| Compound | Space group | Case | Theory | Remark | Result |
|---|---|---|---|---|---|
| EuCdZnP2 (europium cadmium zinc phosphide) | P3m1 | biaxially strained by -3% in the (11-20) plane | MACE-MPA-0 (machine-learned potential) | - | energy relative to the unstrained cell 14.16 meV/atom; mean in-plane stress, positive in tension -3.583 GPa |
| Co-Pt-Ni compound Co6PtNi | P-6m2 | -1.6% strain applied along the [0001] axis | EAM (force field) | - | energy relative to the unstrained cell 2.555 meV/atom; uniaxial stress, positive in tension -4.507 GPa |
| TaNbO5 | P21/m | -1.5% biaxial strain in the (001) plane | PET-MAD-S 1.6 (machine-learned potential) | - | energy relative to the unstrained cell 5.202 meV/atom; mean in-plane stress, positive in tension -3.959 GPa |
| LaAlO3 (lanthanum aluminum oxide) | I4/mcm | applied [110]–[001] shear of +1.5% | r²SCAN | - | energy relative to the unstrained cell 0.808 meV/atom; shear stress 2.019 GPa |
| Ge3C | C2/m | +2% biaxial strain in the (010) plane | SevenNet-0 (machine-learned potential) | - | energy relative to the unstrained cell 2.749 meV/atom; mean in-plane stress, positive in tension 1.196 GPa |
| AlScGaInO6 | Cm | +3% strain along the [010] axis, no transverse cell relaxation | DFT-LDA | doubtful: it includes the strain energy of another functional's geometry | energy relative to the unstrained cell 17.02 meV/atom |
| α-Si3N4 | - | biaxially strained by -0.5% in the (0001) plane | PET-MAD-S 1.6 (machine-learned potential) | - | energy relative to the unstrained cell 0.777 meV/atom; mean in-plane stress, positive in tension -2.408 GPa |
| Au-Cu-Sn compound AuCuSn2 | Pmma | applied [100]–[001] shear of +4.5% | PET-OMat-S (machine-learned potential) | - | energy relative to the unstrained cell 3.327 meV/atom; shear stress 1.061 GPa |
| Ti4CN3 | C2/m | -1.2% biaxial strain in the (001) plane | PET-OMat-S (machine-learned potential) | - | energy relative to the unstrained cell 5.102 meV/atom; mean in-plane stress, positive in tension -7.109 GPa |
| Na2Ge2Se5 | Cmcm | -2.4% strain along the [010] axis, no transverse cell relaxation | MACE-MPA-0 (machine-learned potential) | - | energy relative to the unstrained cell 1.083 meV/atom; uniaxial stress, positive in tension -0.513 GPa |
| SiGe3 | P3m1 | biaxially strained by +1.5% in the (0001) plane | MACE-MPA-0 (machine-learned potential) | - | energy relative to the unstrained cell 5.242 meV/atom; mean in-plane stress, positive in tension 2.401 GPa |
| Hf2TiC3 | P2/m | -3.6% biaxial strain in the (001) plane | GGA-PBEsol | doubtful | energy relative to the unstrained cell 54.58 meV/atom |
| InSb (indium antimonide) | - | -0.5% strain applied along the [111] axis | r²SCAN+rVV10 | - | energy relative to the unstrained cell 0.191 meV/atom; uniaxial stress, positive in tension -0.351 GPa |
| GaInPSb | Pmm2 | biaxially strained by +2.4% in the (100) plane | SevenNet-0 (machine-learned potential) | - | energy relative to the unstrained cell 7.056 meV/atom; mean in-plane stress, positive in tension 1.621 GPa |
| Ti5Ge3 (titanium germanide) | P6_3/mcm | biaxially strained by -1% in the (11-20) plane | GGA-PBEsol | - | energy relative to the unstrained cell 3.386 meV/atom; mean in-plane stress, positive in tension -2.845 GPa |
| WMo3S4Se4 | P3m1 | -2.4% biaxial strain in the (0001) plane | GFN1-xTB (tight binding) | doubtful: it relaxed to a cell whose proportions differ from the given one's by over 8% | energy relative to the unstrained cell 12.74 meV/atom; mean in-plane stress, positive in tension -4.753 GPa |